First-principles data

r²SCAN+rVV10 run on otherwise H-covered Si(110), band of the Si-H stretch of SiH bonded to three Si (2 modes per cell) at the reacting site before the step SiH3* → SiH* + H2(g) (at two bonded surface atoms (Ge-SiH3 and Ge-H)), 1.3 nm² cell finished: mean length of the stretching bonds = 1.494 Å, Cartesian force constant between the bond's two atoms (along the bond) = 15.8 eV/Å²